{"compound": "MoSeTe", "system": "two-dimensional structure", "method": "DFT (r2SCAN)", "remark": "doubtful", "density of states within about 0.4 eV of the Fermi level [states/eV per atom]": 0.247}
{"compound": "YBr", "space_group": "P-3m1", "system": "La substituting for Y, 25% La", "method": "rVV10", "density of states within about 0.4 eV of the Fermi level [states/eV per atom]": 1.020}
{"compound": "HfN₃Zr₂", "space_group": "P3̄m1, #164", "method": "DFT (LDA)", "density of states within about 0.4 eV of the Fermi level [states/eV per atom]": 0.272}
{"compound": "CNZr₂", "space_group": "R3̄m, #166", "method": "DFT (r2SCAN)", "density of states within about 0.4 eV of the Fermi level [states/eV per atom]": 0.258}
{"compound": "C₅Nb₄", "space_group": "I4/m, #87", "method": "DFT (PBEsol)", "density of states within about 0.4 eV of the Fermi level [states/eV per atom]": 0.400}
{"compound": "B3N2P", "space_group": "P3m1", "system": "O substituting for N (site 1 of 2), 5.56% O", "method": "DFT (LDA)", "density of states within about 0.4 eV of the Fermi level [states/eV per atom]": 0.068}
{"compound": "HfN₃TiV", "space_group": "P3m1, #156", "system": "neutral titanium vacancy, calculated in a cell of 24 atoms", "method": "DFT (LDA)", "density of states within about 0.4 eV of the Fermi level [states/eV per atom]": 0.415}
{"compound": "AsGa₆N₅", "space_group": "P3m1, #156", "system": "neutral nitrogen vacancy (site 2 of 5), calculated in a cell of 36 atoms", "method": "DFT (PBEsol)", "density of states within about 0.4 eV of the Fermi level [states/eV per atom]": 0.204}
{"compound": "CaHfIrZn", "space_group": "F4̄3m, #216", "system": "neutral zinc-on-hafnium antisite, calculated in a cell of 32 atoms", "method": "DFT (PBEsol)", "density of states within about 0.4 eV of the Fermi level [states/eV per atom]": 0.555}
{"compound": "CHfNZr", "space_group": "R3m, #160", "system": "neutral zirconium vacancy, calculated in a cell of 28 atoms", "method": "r2SCAN+rVV10", "density of states within about 0.4 eV of the Fermi level [states/eV per atom]": 0.149}
{"compound": "BiNb₆Sb", "space_group": "Pm3̄, #200", "method": "AM05", "density of states within about 0.4 eV of the Fermi level [states/eV per atom]": 0.688, "energy of mixing from Nb3Sb and Nb3Bi in the Pm-3n structure [meV/atom]": 2.965}
{"compound": "tetragonal molybdenum monoboride", "system": "(110) surface plane, thickness t = 6.6 Å", "method": "DFT (PBEsol)", "density of states within about 0.4 eV of the Fermi level [states/eV per atom]": 0.510}